formula; symmetry; system; functional; remark; result
BaSO3; P2_1/m; -; MACE-MPA-0+D3(BJ) (machine-learned potential); -; volume 16.9 Å³/atom
TaAsP; C2/m; (100) facet, 8.0 Å thick film; DFT-PBEsol; -; calculated band gap 0.00 eV
α-LiGaO2; R-3m; (11-20) facet, 5.8 Å thick film; WC; -; ionization energy 6.04 eV
2H-MoS2; P6_3/mmc; neutral missing Mo atom, 24 atoms per supercell; DFT (LDA); doubtful: the moment doesn't fit the electron count, so bands are partly filled on this k-mesh; "net spin moment of the cell 1.866 μB; largest spin moment on one atom 0.244 μB"
Li7ZnSi4; Cm; middle pair; DFT-r2SCAN; -; density of states within about 0.4 eV of the Fermi level 0.199 states/eV per atom
Ga2Al2GeO8; C2/m; -; DFT-PBE; -; calculated band gap 2.96 eV
MgTiSnO5; Cmc2_1; -; DFT-r2SCAN; -; calculated band gap 3.61 eV
HfN; I4/mmm; neutral O interstitial, biaxial ε_∥ = +0.75% on (001), 32 atoms/cell; DFT-r2SCAN; -; density of states within about 0.4 eV of the Fermi level 0.295 states/eV per atom
La2LuScO6; R3; -; DFT-r2SCAN; -; "density 6.074 g/cm³; mean distance to the nearest neighbour 2.203 Å; lattice constant a 5.779 Å; lattice constant c 16.84 Å; mean distance from La to its 6 nearest neighbours 2.451 Å"
PtPd2Bi3; R-3c; (11-20) facet, 3.7 Å thick film; PET-OMAD-S (machine-learned potential); -; surface energy 0.61 J/m2
Al2GeI2; -; As substituting for Ge in a sheet, 1 in 7; DFT-PBE; -; density of states within about 0.4 eV of the Fermi level 0.224 states/eV per atom
TaW6; Fmmm; (010) surface, 9.0 Å film; DFT-r2SCAN; -; density of states within about 0.2 eV of the Fermi level 0.699 states/eV per atom